Computed values

Task: estimate the DFT-PBEsol result for Sn6 cluster adsorbed on monolayer MoTe2 (lowest form found, unreacted with the surface) (remark: the same calculation in r2SCAN+rVV10 missed its lab check).
Answer: energy released per atom when isolated adatoms aggregate into the cluster (positive if exothermic) 1.71 eV, energy to remove one atom from the cluster as an isolated adatom 2.44 eV, reaction energy for dissociation into adsorbed fragments of 4 and 2 atoms 2.72 eV and reaction energy for dissociation into adsorbed fragments of 3 and 3 atoms 2.71 eV

Q: What does HSE06+D3(BJ)//r²SCAN+rVV10 give for a 2-atom Ag cluster on the hydroxylated m-HfO2 (-111) surface, with terminal and bridging OH coverages of 2.3 and 2.3 nm⁻² (lowest form found, unreacted with the surface) (remark: the same calculation in r2SCAN+rVV10 missed its lab check)?
A: The energy released per atom when isolated adatoms aggregate into the cluster (positive if exothermic) is 0.88 eV, the energy to remove one atom from the cluster as an isolated adatom is 1.76 eV and the cohesive energy per atom of the adsorbed cluster, including its bonding to the surface, vs. free atoms (positive = bound) is 1.61 eV.